r2SCAN run on Dy2AlS (#63) (remark: 4f moments left out) finished: magnetic moment per atom = 0.00 Bohr magnetons per atom
the RPA on the bulk modulus (on r²SCAN's orbitals) run on Pt2SnSb3 (#6) finished: bulk modulus K calculated within the RPA = 117.2 GPa
r²SCAN+U run on Mg8V5O16 (#1) finished: density = 3.98 g cm⁻³, decomposition energy ΔEd (compound minus competing phases) = 44 meV atom⁻¹
HSE06 run on Ba2(O2)F2 (#12) finished: calculated band gap = 5.06 eV
r2SCAN run on V4GaC2 (#63) finished: formation energy = -0.53 eV per atom
HSE06 run on α-SrCN2 finished: calculated minimum direct energy gap = 5.48 eV, calculated band gap including spin-orbit coupling = 4.84 eV
r2SCAN run on Co2Al3 (P-3m1) finished: formation energy = -0.35 eV per atom
r²SCAN+rVV10 run on PdAs2 (#205) finished: formation energy = -0.37 eV per atom
HSE06 run on Sc4In2O9 (P-3c1) finished: calculated minimum direct energy gap = 5.43 eV
r²SCAN+D4 run on C2H6Se2 (Fdd2) finished: average volume per atom = 12.5 Å³ per atom
r2SCAN run on BaAl4O7 (#15) finished: density = 3.58 g cm⁻³, decomposition energy ΔEd (compound minus competing phases) = 17 meV atom⁻¹, atomization energy per atom = 6.33 eV per atom
r2SCAN run on ZrP2Se6 (P42/m) finished: magnetic moment per atom = 0.00 Bohr magnetons per atom